crystal	case	theory	remark	E_th (thermochemical, 0 K) [eV]
gas-phase dissociative ionization e⁻ + Cu(nacnac)(N2) → Cu(N2)⁺ + nacnac + 2 e⁻	nacnac: N,N'-dimethyl-2,4-pentanediiminato	ωB97M-V//ωB97X-D3(BJ)	not checked against measurements	10.65
gas-phase dissociative electron attachment e⁻ + SbCl2(OSiMe3) → SbCl2⁻ + OSiMe3	-	PBE0-D3(BJ)//ωB97X-D3(BJ)	not checked against measurements; a ground state's spin is unsure	1.93
dissociative electron ionisation of isolated Nb(SiH3)F4 (products: NbF4, SiH3⁺, 2 e⁻)	-	CCSD(T)//ωB97X-D3(BJ)	not checked against measurements	9.91
gas-phase dissociative ionization e⁻ + GaH2(SMe) → GaH2 + SMe⁺ (rearranged) + 2 e⁻	-	B2GP-PLYP-D3(BJ)//ωB97X-D3(BJ)	not checked against measurements	11.47
gas-phase EI fragmentation pathway Co(CF3)(CO)3 + e⁻ → [Co(CF3)(CO)2]⁺ + CO + 2e⁻	-	PBE0-D3(BJ)//ωB97X-D3(BJ)	not checked against measurements; a ground state's spin is unsure	9.12
gas-phase dissociative ionization e⁻ + Mn(OH)(acac) → Mn(acac)⁺ + OH + 2 e⁻	acac: acetylacetonato	PBE0-D3(BJ)//ωB97X-D3(BJ)	not checked against measurements	10.44
the gas-phase dissociative electron attachment e⁻ + SbCl3(OMe2) → SbCl2(OMe2) + Cl⁻	-	ωB97M-V//ωB97X-D3(BJ)	not checked against measurements	-0.18
gas-phase ion-pair formation e⁻ + La(OEt)3 → La(OEt)2⁺ + OEt⁻ + e⁻	-	ωB97M-V//ωB97X-D3(BJ)	not checked against measurements	7.75
dissociative ionization of gaseous ZrCl4(NH3) into ZrCl3(NH3) + Cl⁺ + 2 e⁻ by electron impact	-	CCSD(T)//ωB97X-D3(BJ)	not checked against measurements	17.69
gas-phase dissociative attachment (e + Cr(CO)5(PH3) → PH3 + Cr(CO)5⁻)	-	B2GP-PLYP-D3(BJ)//ωB97X-D3(BJ)	not checked against measurements; the double hybrid and the other functionals disagree; spin-contaminated	0.12
gas-phase ion-pair formation e⁻ + SeMe(NEt2) → SeMe⁻ + NEt2⁺ (rearranged) + e⁻	-	B2GP-PLYP-D3(BJ)//ωB97X-D3(BJ)	not checked against measurements	5.41
gas-phase ion-pair formation e⁻ + Zr(NCO)(NMe2)3 → Zr(NMe2)3⁺ + NCO⁻ + e⁻	-	r2SCAN-D4//ωB97X-D3(BJ)	not checked against measurements	7.10
the gas-phase dissociative ionization e⁻ + CoCl2(OMe2) → CoCl2 + Me2O⁺ + 2 e⁻	-	CCSD(T)//ωB97X-D3(BJ)	not checked against measurements	10.91
gas-phase dissociative electron attachment e⁻ + IrCp(CO)(thf) → IrCp(CO)⁻ + THF	thf: tetrahydrofuran	ωB97M-V//ωB97X-D3(BJ)	not checked against measurements	-0.37
the gas-phase dissociative electron attachment e⁻ + NbI5 → NbI4 + I⁻	-	CCSD(T)//ωB97X-D3(BJ)	not checked against measurements	-1.65
the gas-phase dissociative ionization e⁻ + YCl2(OSiMe3) → YCl(OSiMe3) + Cl⁺ + 2 e⁻	-	CCSD(T)//ωB97X-D3(BJ)	not checked against measurements	18.20
DD process e⁻ + WOCl4(NC5H5) → WOCl3(NC5H5)⁺ + Cl⁻ + e⁻ in the gas phase	py: pyridine	ωB97M-V//ωB97X-D3(BJ)	not checked against measurements	6.28
the gas-phase ion-pair formation e⁻ + AlMe2(hmds) → AlMe2⁺ + hmds⁻ + e⁻	hmds: bis(trimethylsilyl)amido	PBE0-D3(BJ)//ωB97X-D3(BJ)	not checked against measurements	8.45
gas-phase ion-pair formation e⁻ + As(NEt2)2(OH) → As(NEt2)2⁺ + OH⁻ + e⁻	-	PBE0-D3(BJ)//ωB97X-D3(BJ)	not checked against measurements	7.55
gas-phase dissociative ionization e⁻ + Mo(CO)5(SMe2) → Mo(CO)5⁺ + Me2S + 2 e⁻	-	B2GP-PLYP-D3(BJ)//ωB97X-D3(BJ)	not checked against measurements	10.00
gas-phase ion-pair formation e⁻ + SeH(SMe) → SeH⁻ + SMe⁺ (rearranged) + e⁻	-	PBE0-D3(BJ)//ωB97X-D3(BJ)	not checked against measurements	8.28
gas-phase dissociative ionization e⁻ + CuF(hfac) → CuF⁺ + hfac + 2 e⁻	hfac: hexafluoroacetylacetonato	r2SCAN-D4//ωB97X-D3(BJ)	not checked against measurements	13.98
the gas-phase dissociative ionization e⁻ + W(CO)5(py) → W(CO)4(py)⁺ + CO + 2 e⁻	py: pyridine	PBE0-D3(BJ)//ωB97X-D3(BJ)	not checked against measurements	8.97
gas-phase ion-pair formation e⁻ + WHEt5 → WEt5⁺ + H⁻ + e⁻	-	B2GP-PLYP-D3(BJ)//ωB97X-D3(BJ)	not checked against measurements	7.49
the gas-phase ion-pair formation e⁻ + Hf(OMe)4(NMe3) → Hf(OMe)4⁻ + NMe3⁺ + e⁻	-	r2SCAN-D4//ωB97X-D3(BJ)	not checked against measurements	8.82
gas-phase ion-pair formation e⁻ + W(CO)4(PMe3) → W(CO)4⁻ + PMe3⁺ + e⁻	-	ωB97M-V//ωB97X-D3(BJ)	not checked against measurements	8.10
the gas-phase dissociative electron attachment e⁻ + Y(NHMe)3 → Y(NHMe)2 + NHMe⁻	-	B2GP-PLYP-D3(BJ)//ωB97X-D3(BJ)	not checked against measurements	3.42
gas-phase ion-pair formation e⁻ + Hdmamp → CH3C(CH2)(CH3)OH⁻ + NMe2⁺ (rearranged) + e⁻	parent molecule: 1-dimethylamino-2-methyl-2-propanol	r2SCAN-D4//ωB97X-D3(BJ)	not checked against measurements	8.48
gas-phase ion-pair formation e⁻ + SbCl2(NHtBu) → SbCl(NHtBu)⁺ + Cl⁻ + e⁻	-	PBE0-D3(BJ)//ωB97X-D3(BJ)	not checked against measurements	6.72
gas-phase dissociative electron attachment e⁻ + NbF5(SMe2) → NbF4(SMe2) + F⁻	-	B2GP-PLYP-D3(BJ)//ωB97X-D3(BJ)	not checked against measurements	2.03
fragmentation of the vapor-phase YCl3(py) complex on electron capture into a YCl3⁻ ion and a pyridine molecule	py: pyridine	r2SCAN-D4//ωB97X-D3(BJ)	not checked against measurements	0.03
the gas-phase dissociative ionization e⁻ + Pt(CO)3(NMe3) → Pt(CO)3 + NMe3⁺ + 2 e⁻	-	PBE0-D3(BJ)//ωB97X-D3(BJ)	not checked against measurements	7.98